We ran PET-OMat-S+D3(BJ) (machine-learned potential) on MgZnSiGeO6 (R3) (+1.5% biaxial strain parallel to (0001)) and found that its strain energy is 6.206 meV atom⁻¹ and its average in-plane stress (tensile positive) is 6.846 GPa.
When Li2HfWS6 (R3) is calculated with mBJ, the m_h* (harmonic average over directions) is 1.182 mₑ.